{"compound": "a free-standing (100) film of 6 cation layers cut from polar orthorhombic (Pca21) Hf0.5Zr0.5O2", "system": "polar axis c, Hf and Zr in alternate planes, 1×2 cell, bare, doped with 1 Y for Hf and 1 interstitial H per 51 Å² cell, dopants in the middle layers", "method": "r2SCAN on r2SCAN+rVV10 geometries", "remark": "not checked against measurements; the doped film is only metastable", "E_sol (bixbyite Y2O3 and H2O consumed, monoclinic HfO2 released) [eV per Y]": 0.262}